| compound | symmetry | method | result |
|---|---|---|---|
| F7Na3Rh | Cm | r²SCAN | m_h* along b 13 m_e; effective mass of holes at 7° to the a-axis 14 m_e; effective mass of holes at 7° to the ab-plane normal 49 m_e |
| LiO2Tl3 | C2/m | r2SCAN+rVV10 | effective mass of holes at 16° to the a-axis 0.84 m_e; effective mass of holes at 16° to the ab-plane normal 1.7 m_e; m_h* along b 1.9 m_e |
| PbMgNiO4 | Imma | r2SCAN+U | m_h* (∥ a) 0.72 m_e; m_h* along b 45 m_e |
| NaCrSnF6 | P-31c | r2SCAN+U | m_h* (ab plane) 2.1 m_e; m_h* (∥ c) 1.3 m_e |
| Ca7SeCl12 | R-3 | r2SCAN+rVV10 | m_h* (ab plane) 3.6 m_e; m_h* (∥ c) 9.7 m_e |
| BiBr6Cs3 | P42/m | r2SCAN+rVV10 | m_h* (ab plane) 22 m_e; m_h* (∥ c) 2.2 m_e |
| Cs3F9MgPb2 | P-3m1 | r²SCAN | m_h* (ab plane) 3.8 m_e; m_h* (∥ c) 1.2 m_e |
| H9KNaRe | Pnma | r²SCAN | m_h* along b 8.9 m_e; m_h* (∥ c) 16 m_e; m_h* (∥ a) 17 m_e |
| MoTe2 | P-6m2 | r2SCAN+rVV10 | m_h* (ab plane) 0.76 m_e; m_h* (∥ c) 5.6 m_e |
| LaIn2AlSe6 | C2/c | r2SCAN+rVV10 | effective mass of holes at 10° to the a-axis 0.50 m_e; m_h* along b 2.2 m_e; effective mass of holes at 10° to the ab-plane normal 2.3 m_e |
| ordered Cd0.5Zn0.5O | P21 | r²SCAN | m_h* (∥ a) 0.72 m_e; m_h* along b 2.8 m_e; hole effective mass m_h* normal to the (001) plane 29 m_e |
| Br7Li | P-1 | r2SCAN+rVV10 | hole effective mass at 3° from the b axis 2.1 m_e; effective mass of holes at 10° to the ab-plane normal 18 m_e |
| Cl6Cs2HoRb | P21/c | r2SCAN+rVV10 | m_h* along b 10 m_e; effective mass of holes at 2° to the a-axis 21 m_e |
| F2O4V3 | P1 | r2SCAN+U | hole effective mass m_h* at 26° to the [1−10] axis 1.8 m_e; hole effective mass m_h* at 9° to the [111] axis 5.6 m_e; hole effective mass m_h* at 18° to the [01−1] axis 7.3 m_e |
| Cd4MnS5 | R3m | r2SCAN+rVV10 | m_h* (ab plane) 3.9 m_e; m_h* (∥ c) 0.94 m_e |
| AsCl6KNi | P312 | r2SCAN+U+rVV10 | m_h* (ab plane) 13 m_e; m_h* (∥ c) 8.3 m_e |